1. SrCu2GeS4 in P3_221, neutral sulfur vacancy (V_{S}) (site 1 of 2), 24-atom simulation cell: hybrid DFT (HSE06) calculated widest band gap in the vicinity of the Fermi level 2.011 eV, calculated gap between the highest occupied and lowest unoccupied levels 2.011 eV; vs observed: undoped SrCu2GeS4 (trigonal): band gap = 2.8 eV
2. Sr4Mg3Ag(110) surface in P4/mmm, slab thickness = 8.6 Å: HISS mean density of states in a window of roughly ±0.2 eV centred on EF 0.732 states/eV per atom
3. MgTiCuIn(110) surface in P4mm, slab thickness = 10.7 Å: DFT (r2SCAN) average nearest-neighbor distance ⟨dNN⟩ 2.673 angstrom, film thickness t from the outermost nuclear positions 9.022 angstrom, shortest interatomic distance 2.500 angstrom
4. MgSiO3 post-perovskite in Cmcm, Pb substituting for Si, 1 in 6: PET-OMat-S (machine-learned potential) energy of substitution 7.0 eV
5. Mg3AuAg2 in P4/mmm, (110) surface, 9.3 Å film: hybrid DFT (HSE06) (remark: doubtful) mean density of states in a window of roughly ±0.2 eV centred on EF 0.267 states/eV per atom
6. NbAs in I4_1md, arsenic-site platinum (Pt_{As}), substitution level 1/18: DFT-PBEsol (remark: doubtful) energy of substitution 2.6 eV
7. SrCa2Zn3(110) surface in P4/mmm, slab thickness = 10.4 Å: hybrid DFT (HSE06) (remark: doubtful: it includes the strain energy of another functional's geometry) surface energy σ 0.6 J m⁻²
8. Sc2Cu2Sn(110) surface in Cmmm, slab thickness = 11.8 Å: DFT (r2SCAN) average nearest-neighbor distance ⟨dNN⟩ 2.576 angstrom, film thickness t from the outermost nuclear positions 10.22 angstrom, shortest interatomic distance 2.409 angstrom
9. La2Pd5Pt3Al6 in Pm: rSCAN mean density of states in a window of roughly ±0.4 eV centred on EF 0.436 states/eV per atom
10. Sc3AsTe in P21/m, (100) surface, 19.2 Å film: hybrid DFT (HSE06) calculated electronic band gap 0.0 eV
11. ordered Mg0.5Zn0.5Hf2 in P4/mmm: DFT-PBEsol mean density of states in a window of roughly ±0.2 eV centred on EF 0.744 states/eV per atom, G_VRH 47.36 GPa, E_Hill 120.4 GPa, elastic constant C11 173.7 GPa, elastic constant C12 28.72 GPa, elastic constant C13 75.72 GPa
12. PuCo2Si2 in Fmmm, neutral silicon vacancy (V_{Si}), 30-atom simulation cell: DFT-PBEsol mean density of states in a window of roughly ±0.4 eV centred on EF 1.813 states/eV per atom, spin polarization around the Fermi energy -1.06 %, M_tot per cell 0.392 Bohr magnetons, highest spin magnetic moment among all atomic sites 4.615 Bohr magnetons